## W2Pd3Pt3 (C222)
HSE06 results
remark: doubtful: it includes the strain energy of another functional's geometry
energy of mixing ΔE_mix (reference states: WPd₃ and WPt₃, both in space group I4/mmm): -24.68 meV per atom